| formula | space group | case | theory | mean density of states in a window of roughly ±0.4 eV centred on EF [states/eV per atom] |
|---|---|---|---|---|
| cubic TiFeCoGa | F4̄3m, No. 216 | neutral Fe_Co center, 32-atom cell | DFT-HSE06 | 0.174 |